DFT results

formula, symmetry, case, functional, remark, result
alpha-quartz germania, P3_121, "substitutional phosphorus impurity at the germanium site, charge +1, C2 symmetry, local vibrational mode: the 2nd highest of 9, mainly a stretch of O-P", RPBE at r2SCAN's lattice, "its lab check passed, but had no case like this", vibrational frequency in the harmonic approximation 1020 cm⁻¹
monoclinic HfO2, P21/c, "Ca on Hf's site next to a vacancy of O, on the O site with 3 Hf neighbours at a mean 2.08 Å, net spin 1 μB at charge -1 and 0 μB at charge -2, in a metastable form at charge -2", HISS, -, offset ΔQ of the potential energy curve minima for charge states -1 and -2 2.72 amu^½ Å; maximum atomic displacement between charge states -1 and -2 0.14 Å
"freestanding (001)-oriented HfO2 thin film 6 cation layers thick, cut from the ferroelectric orthorhombic Pca2_1 phase", -, "polar axis c, 1×2 cell, with 2 × (OH⁻ added on the positive face and H⁺ added on the negative face), doped with 1 Al for Hf and 1 F for O per 52 Å² cell, dopants in the middle layers", r2SCAN on r2SCAN+rVV10 geometries, not checked against measurements; includes a rearrangement of a face, Al solution energy with corundum Al2O3 and HF as sources and monoclinic HfO2 and H2O as sinks -0.461 eV per Al
O vacancy with 2 H atoms added near the interface between Al2O3 and GaN(0001), -, "1.1 Å into the amorphous Al2O3 from interface 1, the Ga face, (0001), of GaN against Al2O3", HSE06, one site in one model; the passivant doesn't stay bonded at the defect, net spin magnetic moment in charge state +4 0.00 μB